DFT results

## bilayer of H-WSeTe (Te-W-Se from the bottom) on H-WSeTe (Se-W-Te from the bottom) in AbA BaB stacking, stacking listed bottom to top, anions in uppercase
rev-vdW-DF2 with spin-orbit coupling results
remark: not checked against measurements
VBM energy at K with the top-side vacuum level set to zero: -5.274 eV
wavefunction weight on layer 1 from the bottom at the valence band edge Ev: 50 %
wavefunction weight on layer 2 from the bottom at the valence band edge Ev: 50 %
E_CBM(0.58 Γ→K) − E_vac (top side): -4.314 eV
layer-resolved CBM weight (layer 1, numbered bottom to top): 50 %
layer-resolved CBM weight (layer 2, numbered bottom to top): 50 %

## amorphous oxide with a metal composition of In:Ga:Zn = 3:2:1, O atom (bonded to 1 In, 1 Ga and 1 Zn; 3.44 Å from the defect) at an O vacancy holding one H (charge -1; as H on metal; the missing O was bonded to 2 In, 1 Ga and 1 Zn; nearest metals Ga at 2.1 Å, In at 2.1 Å, Zn at 2.5 Å, In at 2.5 Å and In at 3.6 Å)
r2SCAN meta-GGA results
remark: not checked against measurements; a learned potential made the glass; metals trap two of the electrons, and in HSE06 such forms are almost never as stable as charge +1; includes a lasting rearrangement of the glass; without the cell's charged background, about 0.2 eV higher per unit of positive charge; with the core hole its sign may differ
O 1s binding energy shift in the initial-state approximation, relative to the O mean in the pristine film: -0.21 eV
ΔEB(O 1s, initial state) with respect to the same site in the defect-free cell: -0.09 eV

## planar-constrained hexagonal h-AlN with 8.33% of the cations replaced by Be and 8.33% by Sn, zero stress, one Al40Be4Sn4N48 special quasirandom structure (SQS)
r2SCAN+rVV10 results
remark: not checked against measurements
ΔE vs. wurtzite (B4): 254.0 meV per formula unit

## diamond-cubic Ge, P–vacancy pair (P_Ge–V_Ge), at the measured lattice, charge -2, spin 1/2, about Cs symmetry, nucleus: Ge with 4 Ge at 2.45 to 2.46 Å, 4.32 Å from the atom with the most spin, mean of 2 alike
HSE06 hybrid DFT results
remark: probably depends on the cell's size; sensitive to the k-mesh; the isotropic part lacks core polarization
⁷³Ge A-tensor principal component with the smallest absolute value: -3.30 MHz
germanium-73 hyperfine tensor eigenvalue with the middle absolute value: -3.37 MHz
largest-magnitude principal value of the ⁷³Ge hyperfine tensor: -6.38 MHz

## the gas-phase oxidative addition MoHCp(CO)2 + H2 → MoH3Cp(CO)2
PW6B95-D3(BJ)//ωB97X-D3(BJ) results
remark: the same calculation in ωB97M-V missed its lab check on transition metals' reaction enthalpies
enthalpy change from reactants to products at 298 K: -99.3 kJ mol⁻¹

## interstitial N near the interface of SiO2 on Si3N4, 1.2 Å into the amorphous SiO2 from interface 1, bonded to 1 N at charge +3, bonded to 3 Si at charge -3, Fermi level at the VBM of amorphous Si3N4, against N2 molecules
HISS results
remark: one site in one model; the defect moves or rebonds away from this site; its depth differs with its charge; not checked against measurements
formation energy, charge state +1: 1.73 eV
formation energy, charge state -1: 4.81 eV

## CuAu-I ordered In0.5Ga0.5As in #115, Si-vacancy pair (Si_Ga–V_As), In and Ga in alternate (001) planes (the real alloy is mostly random), charge 0, Cs symmetry, local vibrational mode: the 3rd highest of 3
PBEsol at r2SCAN's lattice results
remark: may lie within the host's longitudinal optical band
harmonic wavenumber for a supercell of 64 lattice sites with single-k-point sampling: 269 cm⁻¹

## the reactant complex of the gas-phase reaction Ti(N(CH3)2)4 + SiH3NHSiH3 → Ti(N(SiH3)2)(N(CH3)2)3 + HN(CH3)2, singlet; second reactant: a molecular model of an imide bridge; surface modeled: silicon nitride
ωB97X-D3(BJ) results
Ti-N bond length (bond that breaks during the reaction): 1.93 angstrom
Mayer bond order of the Ti–N bond broken in the reaction: 0.81
H-N bond length (bond that breaks during the reaction): 1.02 angstrom
Mayer bond order of the H–N bond broken in the reaction: 0.85
Ti-N internuclear distance for the bond formed in going from reactants to products: 3.85 angstrom
Mayer bond order (MBO) of the Ti–N bond created during the reaction: 0.00

## Ga-Zn-O in the amorphous phase (Ga:Zn at. ratio 5:1), Ga atom (neighbours O at 1.85, 1.85, 1.86 and 1.87 Å; nearest metal Ga at 3.06 Å; 4.67 Å from the defect) at an O vacancy with one H 2.3 Å away (charge 0; as H on metal; the missing O was bonded to 3 Ga; the metals nearest to the vacant site are Ga at 1.8 Å, Ga at 2.0 Å, Ga at 2.2 Å, Ga at 3.1 Å and Zn at 3.4 Å)
HSE06 on r2SCAN geometries results
remark: a learned potential made the glass; this form is never the stable one in HSE06
s-like net spin within the atom's PAW radius: 0.003 electrons
p-orbital spin population in the atom's PAW sphere: 0.002 electrons
d spin density integrated over the atom's PAW sphere: 0.001 electrons

## hexagonal La2O3, Al-H pair (Al_La–H_i), charge 0, spin 1/2, about C1 symmetry, nucleus: La with 7 O at 2.33 to 2.75 Å, 3.86 Å from the atom with the most spin
r2SCAN on HSE06 geometries results
remark: this charge is never the stable one; the cell is far too small for this state
∫(ρ↑ − ρ↓) dV over the atom's Voronoi cell: 0.007 electrons

## amorphous oxide with a metal composition of In:Ga:Zn = 2:3:1, Ga atom (bonded to 4 O; 2.51 Å from the defect) at interstitial H (charge -1; as H on metal; nearest metals Ga at 1.7 Å, Zn at 1.7 Å, Ga at 2.5 Å, In at 3.5 Å and In at 3.6 Å)
r2SCAN meta-GGA results
remark: not checked against measurements; a learned potential made the glass; usually not the lowest form at this charge; includes a lasting rearrangement of the glass; without the cell's charged background, about 0.2 eV higher per unit of positive charge; with the core hole its sign may differ
Ga 1s binding energy shift in the initial-state approximation, relative to the Ga mean in the pristine film: 0.03 eV
ΔEB(Ga 1s, initial state) with respect to the same site in the defect-free cell: 0.02 eV

## scission of surface-bound CH3C(C)(CH2)NH2 into surface-bound CH3C(CH2)NH2 and a carbon adatom on Pt(111)
optB88-vdW//rev-vdW-DF2 results
remark: the same calculation in rev-vdW-DF2 missed its lab check
activation barrier relative to the adsorbed reactant: 0.57 eV

## 4-atom Mg cluster on θ-TaN(0001) terminated by one monolayer of NH in the next N positions, lowest-energy non-flat-lying structure
DFT (PBEsol) results
remark: an idealized termination
minimum Mg–Mg distance within the cluster: 2.95 angstrom
distance to the nearest surface N atom: 2.05 angstrom
Σq_Bader over the cluster atoms: 3.52 e
net Hirshfeld spin moment of the cluster: 0.0 μ_B
cluster/support interaction energy with the isolated cluster kept at its adsorbed geometry (positive for attraction): 4.88 eV

## SiHOCH(CH3)2(ads) on the mixed Si–Ti termination of C54-TiSi2(131) (unit cell edges a < b < c)
rev-vdW-DF2 results
net atoms-in-molecules (AIM) charge of the adsorbate: -0.33 e
work function shift on adsorption at 1 adsorbate per 1.11 nm²: -0.51 eV
upper end of the adsorbate's harmonic vibrational spectrum: 3019 cm⁻¹

## amorphous In-Ga oxide (In:Ga = 3:1), In atom (bonded to 6 O at 2.10 to 2.39 Å), defect-free, quenched sample 7
r2SCAN with semicore states results
remark: such values missed their lab check, which had only other elements; a learned potential made the glass
¹¹⁵In C_Q: -166 MHz

## amorphous oxide with a metal composition of In:Ga:Zn = 4:2:3, O atom (bonded to 3 In; 2.94 Å from the defect) at an O vacancy with one H 3.4 Å away (charge -1; as H on metal; the missing O was bonded to 1 In, 1 Ga and 2 Zn; the metals nearest to the vacant site are In at 1.4 Å, In at 2.1 Å, In at 2.1 Å, Zn at 3.0 Å and Ga at 3.4 Å)
LAK on r2SCAN geometries results
remark: such values missed their lab check; a learned potential made the glass; metals trap two of the electrons, and in HSE06 such forms are almost never as stable as charge +1
¹⁷O quadrupolar coupling constant C_Q: 4.06 MHz